Computed values

hexagonal FeInO3 in P63/mmc by r²SCAN+U → phonon cutoff frequency 664 cm^-1, DOS-weighted average phonon frequency ωav 346 cm^-1, Debye temperature from the mean phonon frequency 665 K, largest gap in the vibrational density of states (VDOS) 0 cm^-1, zero-point vibrational energy (ZPVE) 64.4 meV per atom, constant-volume specific heat capacity at 298 K 0.444 J g⁻¹ K⁻¹
Al1 Ba1 Ga1 Se4 in P4/nbm, conduction-band electrons by HSE06 + spin-orbit coupling → thermopower at 900 K for a doping level of 1e+18 cm⁻³ -505 μV K⁻¹, thermopower at 900 K for a doping level of 1e+19 cm⁻³ -310 μV K⁻¹, thermopower at 900 K for a doping level of 1e+20 cm⁻³ -143 μV K⁻¹